{"compound": "Sc2Fe", "space_group": "C2/m", "method": "r²SCAN", "n(Sc 3d) per atom summed over filled states": 1.9, "occupied Sc 3d band center relative to the Fermi level [eV]": -1.37, "n(Fe 3d) per atom summed over filled states": 6.9, "occupied Fe 3d band center relative to the Fermi level [eV]": -2.30}
{"compound": "CaRhF6", "space_group": "C2/m", "method": "r²SCAN", "n(Rh 4d) per atom summed over filled states": 6.6, "Rh 4d-band center vs. VBM (occupied states) [eV]": -3.31, "n(F 2p) per atom summed over filled states": 5.6, "F 2p-band center vs. VBM (occupied states) [eV]": -3.64}
{"compound": "GaPBr", "space_group": "R-3m, No. 166", "method": "r²SCAN+rVV10", "n(Ga 4s) per atom summed over filled states": 1.0, "Ga 4s-band center vs. VBM (occupied states) [eV]": -7.69, "n(Ga 4p) per atom summed over filled states": 1.8, "n(P 3p) per atom summed over filled states": 3.6, "n(Br 4p) per atom summed over filled states": 5.3, "Br 4p-band center vs. VBM (occupied states) [eV]": -2.04}
{"compound": "GaAlSn", "space_group": "P21/m", "method": "r²SCAN", "n(Sn 5s) per atom summed over filled states": 1.5, "occupied Sn 5s band center relative to the Fermi level [eV]": -6.89, "n(Sn 5p) per atom summed over filled states": 2.4, "occupied Sn 5p band center relative to the Fermi level [eV]": -3.02}
{"compound": "Rh3Ga4", "space_group": "R-3m, No. 166", "method": "r²SCAN", "n(Rh 4d) per atom summed over filled states": 8.4, "occupied Rh 4d band center relative to the Fermi level [eV]": -2.71, "n(Ga 4s) per atom summed over filled states": 1.0, "occupied Ga 4s band center relative to the Fermi level [eV]": -7.30, "n(Ga 4p) per atom summed over filled states": 2.0, "occupied Ga 4p band center relative to the Fermi level [eV]": -3.99}
{"compound": "LiBa2ReN4", "space_group": "P2_1/m, No. 11", "method": "r²SCAN", "n(Ba 5p) per atom summed over filled states": 6.0, "Ba 5p-band center vs. VBM (occupied states) [eV]": -11.65, "n(Re 5d) per atom summed over filled states": 4.5, "Re 5d-band center vs. VBM (occupied states) [eV]": -3.86, "n(N 2p) per atom summed over filled states": 4.3, "N 2p-band center vs. VBM (occupied states) [eV]": -1.93}
{"compound": "Sr2LaTa3O11", "space_group": "Immm, No. 71", "method": "r²SCAN", "n(O 2p) per atom summed over filled states": 5.0, "O 2p-band center vs. VBM (occupied states) [eV]": -2.15}
{"compound": "In2Nb3F9", "space_group": "C2/m, No. 12", "method": "r²SCAN", "n(F 2p) per atom summed over filled states": 5.5, "F 2p-band center vs. VBM (occupied states) [eV]": -6.69}
{"compound": "BiKrF7", "space_group": "P2_1/c, No. 14", "method": "r²SCAN+rVV10", "n(F 2p) per atom summed over filled states": 5.5, "F 2p-band center vs. VBM (occupied states) [eV]": -1.26}
{"compound": "LaIn2Sn2", "space_group": "Cmcm, No. 63", "method": "r²SCAN", "n(In 5p) per atom summed over filled states": 1.8, "occupied In 5p band center relative to the Fermi level [eV]": -3.52, "n(Sn 5s) per atom summed over filled states": 1.5, "occupied Sn 5s band center relative to the Fermi level [eV]": -6.88, "n(Sn 5p) per atom summed over filled states": 2.4, "occupied Sn 5p band center relative to the Fermi level [eV]": -2.33}
{"compound": "Li2YbGeO2S2", "space_group": "C2, No. 5", "method": "r²SCAN", "n(Yb 5d) per atom summed over filled states": 1.0, "Yb 5d-band center vs. VBM (occupied states) [eV]": -5.66, "n(Yb 4f) per atom summed over filled states": 13.9, "Yb 4f-band center vs. VBM (occupied states) [eV]": -0.07, "n(Ge 4s) per atom summed over filled states": 0.8, "Ge 4s-band center vs. VBM (occupied states) [eV]": -11.05}
{"compound": "Ca4RhCu3", "space_group": "Pmm2, No. 25", "method": "r²SCAN", "n(Rh 4d) per atom summed over filled states": 9.0, "occupied Rh 4d band center relative to the Fermi level [eV]": -1.71, "n(Cu 3d) per atom summed over filled states": 9.9, "occupied Cu 3d band center relative to the Fermi level [eV]": -3.00}
{"compound": "C4H2CuN2O2", "space_group": "C2/c", "method": "r²SCAN+rVV10", "n(N 2p) per atom summed over filled states": 3.4, "N 2p-band center vs. VBM (occupied states) [eV]": -4.60, "n(H 1s) per atom summed over filled states": 0.7, "H 1s-band center vs. VBM (occupied states) [eV]": -6.21}
{"compound": "La5Cu4P4O4Cl2", "space_group": "I4/mmm, No. 139", "method": "r²SCAN", "n(La 5d) per atom summed over filled states": 1.5, "occupied La 5d band center relative to the Fermi level [eV]": -3.71, "n(La 4f) per atom summed over filled states": 0.2, "occupied La 4f band center relative to the Fermi level [eV]": -2.80, "n(Cu 3d) per atom summed over filled states": 9.7, "occupied Cu 3d band center relative to the Fermi level [eV]": -3.21}
{"compound": "Ba2Sr6Pt", "space_group": "Fm-3m, No. 225", "method": "r²SCAN", "n(Ba 5p) per atom summed over filled states": 6.0, "occupied Ba 5p band center relative to the Fermi level [eV]": -14.78, "n(Pt 5d) per atom summed over filled states": 9.6, "occupied Pt 5d band center relative to the Fermi level [eV]": -3.08}
{"compound": "TiPdPtGa", "space_group": "I-4m2, No. 119", "method": "r²SCAN", "n(Ti 3d) per atom summed over filled states": 2.8, "occupied Ti 3d band center relative to the Fermi level [eV]": -2.53, "n(Pd 4d) per atom summed over filled states": 9.2, "occupied Pd 4d band center relative to the Fermi level [eV]": -3.99, "n(Pt 5d) per atom summed over filled states": 8.9, "occupied Pt 5d band center relative to the Fermi level [eV]": -4.24}
{"compound": "V3Ga2Al", "space_group": "Cmmm, No. 65", "method": "r²SCAN", "n(Al 3p) per atom summed over filled states": 2.3, "occupied Al 3p band center relative to the Fermi level [eV]": -4.00}
{"compound": "Ba3Au2Zn2", "space_group": "Immm, No. 71", "method": "r²SCAN", "n(Ba 5p) per atom summed over filled states": 6.0, "occupied Ba 5p band center relative to the Fermi level [eV]": -14.24, "n(Au 5d) per atom summed over filled states": 9.8, "occupied Au 5d band center relative to the Fermi level [eV]": -4.62, "n(Zn 3d) per atom summed over filled states": 10, "occupied Zn 3d band center relative to the Fermi level [eV]": -7.52}
{"compound": "LaMgSn2", "space_group": "I-42m", "method": "r²SCAN", "n(Sn 5p) per atom summed over filled states": 3.0, "occupied Sn 5p band center relative to the Fermi level [eV]": -2.18}
{"compound": "C17H15ClO5", "space_group": "P-1, No. 2", "method": "r²SCAN+rVV10", "n(C 2p) per atom summed over filled states": 2.7, "C 2p-band center vs. VBM (occupied states) [eV]": -5.37, "n(H 1s) per atom summed over filled states": 0.7, "H 1s-band center vs. VBM (occupied states) [eV]": -5.76, "n(O 2p) per atom summed over filled states": 4.3, "O 2p-band center vs. VBM (occupied states) [eV]": -4.27}
{"compound": "C16H16N2O", "space_group": "P21", "method": "r²SCAN+rVV10", "n(N 2p) per atom summed over filled states": 3.8, "N 2p-band center vs. VBM (occupied states) [eV]": -4.21}
{"compound": "C13H7Cl2N2O2", "space_group": "P-1, No. 2", "method": "r²SCAN+rVV10", "n(N 2p) per atom summed over filled states": 2.5, "N 2p-band center vs. VBM (occupied states) [eV]": -7.64, "n(Cl 3p) per atom summed over filled states": 5.0, "Cl 3p-band center vs. VBM (occupied states) [eV]": -3.86}
{"compound": "YAu3Ga2", "space_group": "C2/m, No. 12", "method": "r²SCAN", "n(Y 4d) per atom summed over filled states": 2.0, "occupied Y 4d band center relative to the Fermi level [eV]": -2.64, "n(Au 5d) per atom summed over filled states": 9.6, "occupied Au 5d band center relative to the Fermi level [eV]": -5.14, "n(Ga 4s) per atom summed over filled states": 1.3, "occupied Ga 4s band center relative to the Fermi level [eV]": -6.96}
{"compound": "MnSiN2 (manganese silicon nitride)", "space_group": "Pna2_1, No. 33", "method": "r²SCAN", "n(Mn 3d) per atom summed over filled states": 5.3, "Mn 3d-band center vs. VBM (occupied states) [eV]": -2.46, "n(Si 3p) per atom summed over filled states": 1.1, "Si 3p-band center vs. VBM (occupied states) [eV]": -6.06, "n(N 2p) per atom summed over filled states": 4.6, "N 2p-band center vs. VBM (occupied states) [eV]": -4.52}
{"compound": "K2UTe2Se", "space_group": "C2/m, No. 12", "method": "r²SCAN+rVV10", "n(K 3p) per atom summed over filled states": 6.0, "occupied K 3p band center relative to the Fermi level [eV]": -14.15, "n(U 6d) per atom summed over filled states": 2.4, "n(U 5f) per atom summed over filled states": 2.9, "occupied U 5f band center relative to the Fermi level [eV]": -0.82, "n(Te 5s) per atom summed over filled states": 1.7}
{"compound": "CH3LaO7S", "space_group": "P43", "method": "r²SCAN+rVV10", "n(C 2p) per atom summed over filled states": 1.9, "C 2p-band center vs. VBM (occupied states) [eV]": -5.73, "n(S 3p) per atom summed over filled states": 1.2, "S 3p-band center vs. VBM (occupied states) [eV]": -5.94, "n(O 2p) per atom summed over filled states": 4.8, "O 2p-band center vs. VBM (occupied states) [eV]": -2.81}
{"compound": "La2NiGa", "space_group": "P21/m", "method": "r²SCAN", "n(La 5d) per atom summed over filled states": 2.2, "occupied La 5d band center relative to the Fermi level [eV]": -1.67, "n(La 4f) per atom summed over filled states": 0.2, "occupied La 4f band center relative to the Fermi level [eV]": -1.30, "n(Ni 3d) per atom summed over filled states": 8.8, "occupied Ni 3d band center relative to the Fermi level [eV]": -1.97}
{"compound": "CaIrAl2", "space_group": "Pnma", "method": "r²SCAN", "n(Ir 5d) per atom summed over filled states": 8.3, "occupied Ir 5d band center relative to the Fermi level [eV]": -3.13, "n(Al 3p) per atom summed over filled states": 2.4, "occupied Al 3p band center relative to the Fermi level [eV]": -3.26}
{"compound": "Sr2Ag3Zn4Ga", "space_group": "P-4m2", "method": "r²SCAN", "n(Ag 4d) per atom summed over filled states": 9.9, "occupied Ag 4d band center relative to the Fermi level [eV]": -5.22, "n(Zn 3d) per atom summed over filled states": 10, "occupied Zn 3d band center relative to the Fermi level [eV]": -7.50, "n(Ga 4s) per atom summed over filled states": 1.7, "occupied Ga 4s band center relative to the Fermi level [eV]": -6.05}
{"compound": "Sc4GaO", "space_group": "Cmcm", "method": "r²SCAN", "n(Sc 3d) per atom summed over filled states": 1.9, "occupied Sc 3d band center relative to the Fermi level [eV]": -1.59, "n(Ga 4s) per atom summed over filled states": 1.2, "occupied Ga 4s band center relative to the Fermi level [eV]": -6.65, "n(Ga 4p) per atom summed over filled states": 2.8, "occupied Ga 4p band center relative to the Fermi level [eV]": -2.23}
{"compound": "C5H5N5O5", "space_group": "C2/c, No. 15", "method": "r²SCAN+rVV10", "n(C 2p) per atom summed over filled states": 2.4, "C 2p-band center vs. VBM (occupied states) [eV]": -6.34, "n(H 1s) per atom summed over filled states": 0.5, "H 1s-band center vs. VBM (occupied states) [eV]": -8.01, "n(O 2p) per atom summed over filled states": 4.4, "O 2p-band center vs. VBM (occupied states) [eV]": -3.82}
{"compound": "MnAs3O9", "space_group": "C222_1, No. 20", "method": "r²SCAN+U", "n(O 2p) per atom summed over filled states": 4.9, "O 2p-band center vs. VBM (occupied states) [eV]": -3.03}